{"formula": "AgCuTeO", "sg": "P4/nmm", "case": "(100) surface, 5.6 Å film", "xc": "r2SCAN", "work function [eV]": 5.04}